{"compound": "gaseous MoO(OH)2⁻", "system": "doublet, anion of: dihydroxooxomolybdenum", "method": "ωB97X-D3(BJ)", "ZPE [eV]": 0.755, "min. harmonic vib. freq. [1/cm]": 162, "highest harmonic vibrational frequency [1/cm]": 3830}
{"compound": "gaseous SnH3(NEt2)⁺", "system": "doublet, cation of: (diethylamido)trihydridotin", "method": "ωB97X-D3(BJ)", "ZPE [eV]": 4.351}
{"compound": "gaseous Sn(tBu)⁺", "system": "singlet, cation of: (tert-butyl)tin", "method": "ωB97X-D3(BJ)", "ZPE [eV]": 3.262}
{"compound": "gaseous GaH2(NEtMe)⁻", "system": "doublet, anion of: (ethylmethylamido)dihydridogallium", "method": "ωB97X-D3(BJ)", "remark": "the ion is at best metastable", "ZPE [eV]": 3.305}